Calculated properties

| crystal | symmetry | case | method | surface formation energy [J/m²] |
|---|---|---|---|---|
| Hg2SnSiAs4 | I-4, No. 82 | (101) face | r2SCAN+rVV10 | 0.7 |